First-principles data

Calculations on a tungsten-for-aluminum substitution in Al3InAs4 (P-43m, cubic) (alloy with an ordered atomic arrangement) with r2SCAN with HSE06 band edges (remark: such peaks were too low in GaN) yield a peak photon energy emitted if hole capture by the 0 charge state is radiative of 1.11 eV. With r2SCAN with HSE06 band edges, we obtain for a ruthenium-for-aluminum substitution in Al3InP4 (P-43m, cubic) (alloy with an ordered atomic arrangement) (remark: such peaks were too low in GaN) a peak emission energy Eem for electron capture at charge +1 (if radiative) of 1.14 eV.